Computed values

compound, symmetry, method, result
Ba3SrPd2Ag6Ga8, Fmm2, PET-MAD-S 1.6 (machine-learned potential), cell volume per atom 22.5 Å^3/atom
Nb8Co, I4/mmm, DFT-PBEsol, DOS within ~0.2 eV of EF 0.892 states/eV per atom; Voigt–Reuss–Hill shear modulus 53.78 GPa; Young's modulus (Voigt–Reuss–Hill average) 147.6 GPa; elastic tensor component C11 288.1 GPa; elastic tensor component C12 153.2 GPa; elastic tensor component C13 138.8 GPa